Computed values

DFT (r2SCAN) run on Cr2FeN (#63) finished: largest local spin moment inside an integration sphere = 3.00 Bohr magnetons, energy difference E_non-AM − E_AM between the most stable non-altermagnetic and altermagnetic orders = -124 meV per magnetic atom
r²SCAN+rVV10 run on PuCl4F (#87) finished: largest local spin moment inside an integration sphere = 3.09 Bohr magnetons
DFT (r2SCAN) run on Rh2Pt3 (#139) finished: largest local spin moment inside an integration sphere = 0.74 Bohr magnetons
DFT (r2SCAN) run on Ni4CuZn (#65) finished: largest local spin moment inside an integration sphere = 0.60 Bohr magnetons
r²SCAN+rVV10 run on Cs2NpSe2Br2 (I4/mmm) finished: largest local spin moment inside an integration sphere = 3.03 Bohr magnetons
DFT (r2SCAN) run on VFeNiGa (#216) finished: largest local spin moment inside an integration sphere = 2.10 Bohr magnetons
r²SCAN+rVV10 run on NaCrSnSe4 (Pm) finished: largest local spin moment inside an integration sphere = 2.91 Bohr magnetons
r²SCAN+U run on Ba3Fe2PdO9 (P-3m1) finished: largest local spin moment inside an integration sphere = 3.66 Bohr magnetons